DFT results

r²SCAN run on Ta2AlC (space group P63/mmc), Zr on Al's site finished: atomic magnetic moment of zirconium = 0 μB, relaxation volume ΔV_rel = 8.6 Å^3, shortest zirconium-tantalum distance = 2.92 Å, shortest zirconium-aluminum distance = 3.05 Å